| formula | system | functional | remark | ν̃_harm [1/cm] | harmonic wavenumber after deuteration (H → D) [1/cm] |
|---|---|---|---|---|---|
| (101) surface of α-cristobalite SiO₂ with 4.9 Q³ silanols/nm² | band of the rock of NH2 bonded to N and Ru (mixed with the twist of NH2 bonded to N and Ru; one mode per cell) at the reacting site after the step O-Ru(EtCp)* + N2H4 → O-Ru(NHNH2)* + EtCpH (earlier: Ru(EtCp)(dmpd) binds at O-H and loses dmpd as Hdmpd; dmpd = 2,4-dimethylpentadienyl), slab model with a cell area of 1.6 nm² | r2SCAN+rVV10 | such values missed their lab check in r2SCAN+rVV10; the product may have lower forms; less sure, as it couples to atoms that were held | 659 | 486 |